double perovskite strontium aluminum niobate was studied in r2SCANh, where its net magnetic moment μ equals 0.00 μ_B/atom.